When L12 NiAu$_{3}$ is calculated with SOGGA (remark: doubtful), the electronic DOS in a window of about ±0.2 eV centered on the Fermi energy is 0.674 states/eV per atom and the average band velocity magnitude at E$_{F}$ is 4.861 10⁵ m/s.
We ran PET-OMAD-S (machine-learned potential) on Al$_{5}$InN$_{6}$ in R3, #146 and found that its C44 is 90.93 GPa, its ν$_{VRH}$ is 0.269, its calculated Vickers hardness (empirical relation) is 15.22 GPa, its longitudinal sound speed in the polycrystalline material is 8.793 km s⁻¹, its aggregate shear-wave velocity V$_{S}$ is 4.946 km s⁻¹ and its θ$_{D}$^el is 732.1 K.
We ran HSE06 on VFe3Se4 in P-43m (remark: doubtful) and found that its largest atomic spin magnetic moment is 3.292 μ_B.
When AlYCO in P6$_{3}$mc, #186 is calculated with evGW0@r2SCAN, the calculated minimum vertical band gap is 3.363 eV.